Calculated properties

SnS2 [C2/m], P substituting for S, 1 in 24 by rVV10 -> total spin magnetic moment of the cell 1 μ_B, max. atomic spin moment ms 0.512 μ_B
LiHFeAsO₅ [P1̄], magnesium-on-lithium substitution, 1 out of 4 by r2SCAN meta-GGA (remark: not the ground state) -> total spin magnetic moment of the cell 19 μ_B, max. atomic spin moment ms 4.037 μ_B
Rb2PbZnF6 [Fm-3m], O substituting for F, 1 in 24 by DFT (PBEsol) (remark: doubtful: the cell isn't fully relaxed) -> total spin magnetic moment of the cell 0.891 μ_B, max. atomic spin moment ms 0.234 μ_B
M-yttrium tantalate, arsenic-on-oxygen substitution (3-fold site), 1 out of 16 by rev-vdW-DF2 -> total spin magnetic moment of the cell 1 μ_B
Bi₂TeO₅ [Aem2], gallium-on-tellurium substitution, 1 out of 4 by r2SCAN meta-GGA -> total spin magnetic moment of the cell 1 μ_B, max. atomic spin moment ms 0.180 μ_B
beta-GaSe [P63/mmc], Bi substituting for Se, 1 in 16 by optB86b-vdW (remark: doubtful) -> total spin magnetic moment of the cell 0.374 μ_B, max. atomic spin moment ms 0.131 μ_B
Ti₃VO₈ [Immm], neutral titanium-site vacancy (site 2 of 2), 36 atoms per supercell by HSE06 hybrid DFT -> total spin magnetic moment of the cell 0.997 μ_B
silver aluminum sulfide [P3m1], platinum-on-aluminum substitution, 1 out of 9 by DFT (PBEsol) (remark: doubtful: the moment doesn't fit the electron count, so bands are partly filled on this k-mesh) -> total spin magnetic moment of the cell 0.768 μ_B, max. atomic spin moment ms 0.250 μ_B
NaBH₃ [P1̄], neutral boron interstitial, 60 atoms per supercell by DFT-LDA -> total spin magnetic moment of the cell 1 μ_B, max. atomic spin moment ms 0.078 μ_B
MnSb4Se7 [C2/m], neutral O interstitial, 36-atom cell by r2SCAN meta-GGA (remark: not the ground state; doubtful: the moment doesn't fit the electron count, so bands are partly filled on this k-mesh) -> total spin magnetic moment of the cell 13.5 μ_B, max. atomic spin moment ms 4.389 μ_B
V₄HfTiO₁₀ [Amm2], nitrogen-on-oxygen substitution (next to 1 Hf and 2 V), 1 out of 30 by r²SCAN+D3(BJ)-ATM -> total spin magnetic moment of the cell 23 μ_B, max. atomic spin moment ms 1.618 μ_B
magnesium boron nitride [P4/mmm], iron-on-boron substitution, 1 out of 8 by DFT (PBEsol) -> total spin magnetic moment of the cell 1 μ_B
Mg3Zn5O8 [Fmm2], Cu substituting for Mg (site 2 of 2), 1 in 6 by TASK -> total spin magnetic moment of the cell 0.998 μ_B, max. atomic spin moment ms 0.650 μ_B
Gd₂SCl₄ [C2/c], neutral chlorine antisite on the sulfur site, 28 atoms per supercell by DFT (PBEsol) -> total spin magnetic moment of the cell 55 μ_B, max. atomic spin moment ms 6.853 μ_B
Mn₂CoAl [F4̄3m], germanium-on-cobalt substitution, 1 out of 8 by r2SCAN meta-GGA (remark: doubtful: the run may have ended in a false, metastable or unconverged electronic or spin state) -> total spin magnetic moment of the cell 69 μ_B, max. atomic spin moment ms 3.876 μ_B
delafossite AgInO2 [R-3m], V substituting for In, 1 in 7 by DFT (PBEsol) (remark: doubtful: the moment doesn't fit the electron count, so bands are partly filled on this k-mesh) -> total spin magnetic moment of the cell 1.49 μ_B, max. atomic spin moment ms 1.264 μ_B
ScAl2N3 [Cm], C substituting for N (site 2 of 6), 8.33% C by SCAN -> total spin magnetic moment of the cell 1 μ_B, max. atomic spin moment ms 0.324 μ_B
Zn₈S₃Te₅ [Pm], neutral zinc-site vacancy (site 8 of 8), 32 atoms per supercell by AM05 (remark: doubtful) -> total spin magnetic moment of the cell 0.149 μ_B, max. atomic spin moment ms 0.031 μ_B
La₂NiO₄ [Cmce], barium-on-lanthanum substitution, doped with 12.5% barium by HSE06 hybrid DFT -> total spin magnetic moment of the cell 7 μ_B, max. atomic spin moment ms 1.604 μ_B
B₆P₅As [Cm], neutral phosphorus-site vacancy (site 1 of 5), 24 atoms per supercell by DSH -> total spin magnetic moment of the cell 1 μ_B, max. atomic spin moment ms 0.324 μ_B
Mn₂GeI₆ [P3̄1m], neutral interstitial copper atom, 27 atoms per supercell by DD-RSH-CAM (remark: not the ground state) -> total spin magnetic moment of the cell 29 μ_B, max. atomic spin moment ms 4.660 μ_B
InGa₂Sb₃ [Cc], titanium-on-gallium substitution (site 1 of 2), 1 out of 12 by HSE06+SOC -> total spin magnetic moment of the cell 1.004 μ_B, max. atomic spin moment ms 0.047 μ_B
CsGaBiH [P3m1], neutral hydrogen interstitial, 36 atoms per supercell by DFT (PBEsol) (remark: doubtful) -> total spin magnetic moment of the cell 0.250 μ_B, max. atomic spin moment ms 0.045 μ_B
Ga₇AlSe₇S [P3m1], germanium-on-gallium substitution (site 4 of 7), 1 out of 21 by PBEsol+D3 (remark: doubtful) -> total spin magnetic moment of the cell 0.244 μ_B, max. atomic spin moment ms 0.032 μ_B